DFT results

When the (0 1 0) face of Na2AuCoO4 (sodium gold cobalt oxide) (space group No. 38) (d_slab = 7.2 Å) is calculated with r2SCAN meta-GGA (remark: not the ground state), the mean nearest-neighbour (NN) spacing is 1.963 Å, the z_max − z_min of the slab's atomic positions is 5.183 Å and the shortest interatomic distance d_min is 1.820 Å. When the (1 0 0) face of ZrPd3 intermetallic (space group No. 139) (d_slab = 4.0 Å) is calculated with r2SCAN meta-GGA, the mean nearest-neighbour (NN) spacing is 2.688 Å, the z_max − z_min of the slab's atomic positions is 2.026 Å and the shortest interatomic distance d_min is 2.661 Å. We ran DFT (PBEsol) on the (1 1 0) face of AgIn2Sn2 intermetallic (space group No. 107) (d_slab = 11.5 Å) and found that its mean nearest-neighbour (NN) spacing is 2.994 Å, its z_max − z_min of the slab's atomic positions is 9.748 Å and its shortest interatomic distance d_min is 2.826 Å. We ran r2SCAN meta-GGA on the (1 0 1) face of Mg4FeRh5 intermetallic (space group No. 123) (d_slab = 9.0 Å) and found that its mean nearest-neighbour (NN) spacing is 2.587 Å, its z_max − z_min of the slab's atomic positions is 8.346 Å and its shortest interatomic distance d_min is 2.429 Å. We ran r2SCAN meta-GGA on the (1 0 0) face of Co4Ni5 intermetallic (space group No. 139) (d_slab = 3.7 Å) and found that its mean nearest-neighbour (NN) spacing is 2.309 Å, its z_max − z_min of the slab's atomic positions is 2.293 Å and its shortest interatomic distance d_min is 2.192 Å. When the (1 0 1) face of Ga8Sn intermetallic (space group No. 139) (d_slab = 8.0 Å) is calculated with DFT (PBEsol), the mean nearest-neighbour (NN) spacing is 2.755 Å, the z_max − z_min of the slab's atomic positions is 6.122 Å and the shortest interatomic distance d_min is 2.698 Å. We ran r2SCAN meta-GGA on the (1 1 0) face of YSc4 intermetallic (space group No. 87) (d_slab = 20.7 Å) and found that its mean nearest-neighbour (NN) spacing is 3.234 Å, its z_max − z_min of the slab's atomic positions is 19.73 Å and its shortest interatomic distance d_min is 3.121 Å. When a film, in (110) orientation, of YAuAgIn intermetallic (~10 Å thick, outermost Ag replaced by Cd) is calculated with DFT (PBEsol), the mean nearest-neighbour (NN) spacing is 2.911 Å, the distance between the outermost atomic planes is 8.726 Å and the first-neighbor distance from a substitutional site to the film's host atoms is 2.937 Å. We ran DFT (PBEsol) on a film, in (001) orientation, of Ca2ScO3 (calcium scandium oxide) (≈10-Å-thick layer, film plane {110} in the underlying cubic frame, outermost Ca exchanged for Mg) and found that its mean nearest-neighbour (NN) spacing is 2.165 Å, its distance between the outermost atomic planes is 8.087 Å and its first-neighbor distance from a substitutional site to the film's host atoms is 2.191 Å. When the (1 1 0) face of RhSn4 intermetallic (space group No. 68) (d_slab = 5.5 Å) is calculated with r2SCAN meta-GGA, the mean nearest-neighbour (NN) spacing is 2.732 Å, the z_max − z_min of the slab's atomic positions is 3.906 Å and the shortest interatomic distance d_min is 2.712 Å. We ran r2SCAN+D3(BJ) on a 2D slab of SiS (space group No. 36) (1L) and found that its mean nearest-neighbour (NN) spacing is 2.150 Å, its distance between the outermost atomic planes is 4.066 Å, its lattice parameter along the a axis is 3.306 Å and its b-axis lattice constant is 3.934 Å. When the (0 1 0) face of Ba4Sr2Ca3 intermetallic (space group No. 12) (d_slab = 7.0 Å) is calculated with r2SCAN meta-GGA, the mean nearest-neighbour (NN) spacing is 4.112 Å, the z_max − z_min of the slab's atomic positions is 5.774 Å and the shortest interatomic distance d_min is 4.036 Å.